{"formula": "gamma-CuI (110) surface", "sg": "#216", "case": "10.5 Å film", "xc": "BLYP", "E_vac − E_CBM [eV]": 2.78, "expt.": "CuI (F-43m): electron affinity 2.1 eV"}
{"formula": "CuAsSe2", "case": "(100) slab, about 8 Å thick (on the ordered crystal's own axes), with P for the outermost As", "xc": "DFT-PBEsol", "E_vac − E_CBM [eV]": 4.72}
{"formula": "trigonal Zr2TiSe6", "sg": "#162", "case": "atomically thin sheet, 2 layers", "xc": "DFT (LDA)", "E_vac − E_CBM [eV]": 5.52}
{"formula": "RbInPo", "sg": "Cmcm", "case": "(001) surface, 13.8 Å film", "xc": "DFT-HSE06", "E_vac − E_CBM [eV]": 2.85}
{"formula": "orthorhombic PbCl2 (001) surface", "case": "19.9 Å film", "xc": "DFT-HSE06", "E_vac − E_CBM [eV]": 3.92}
{"formula": "rhombohedral PbAt2", "sg": "#166", "case": "atomically thin sheet, 1 layer", "xc": "DFT (LDA)", "E_vac − E_CBM [eV]": 4.17}
{"formula": "InSe2", "case": "atomically thin sheet", "xc": "DFT-r2SCAN", "E_vac − E_CBM [eV]": 4.94}
{"formula": "tetragonal Ag2WSe4", "sg": "#121", "case": "atomically thin sheet, 2 layers", "xc": "DFT-r2SCAN", "E_vac − E_CBM [eV]": 4.11}
{"formula": "orthorhombic CsPbBr3 (100) surface", "sg": "#63", "case": "8.9 Å film", "xc": "DFT-HSE06", "E_vac − E_CBM [eV]": 2.49}
{"formula": "KTlCl2", "sg": "R3m", "case": "(11-20) surface, 6.5 Å film", "xc": "DFT-PBEsol", "E_vac − E_CBM [eV]": 1.91}
{"formula": "orthorhombic HPN2 (100) surface", "sg": "#19", "case": "9.3 Å film", "xc": "DFT (LDA)", "E_vac − E_CBM [eV]": 3.85}
{"formula": "SnSe", "case": "(110) slab, about 8 Å thick", "xc": "HSE03", "E_vac − E_CBM [eV]": 3.76}